Q: What does RPBE at r²SCAN's lattice give for a vacancy of Si next to interstitial H in 3C-SiC in F-43m (3C polytype, charge -1, C3v symmetry)?
A: The bond length H-C (at the defect) is 1.101 Å.